Crystal	Space group	System	Method	Remark	A_iso(¹⁷⁷Hf) [MHz]	Dipolar ¹⁷⁷Hf hyperfine coupling constant T (A∥ = a_iso + 2T) [MHz]
polar orthorhombic HfO2	Pca2_1	La_Hf, charge +1, spin 1, about C1 symmetry, nucleus: Hf with 7 O at 2.03 to 2.26 Å, 8.28 Å from the atom with the most spin	r2SCAN on HSE06 geometries	a lower, rearranged state exists; the defect's images may have set the spin's place; the electron may be partly the host's own; the isotropic part lacks core polarization	4.80	2.56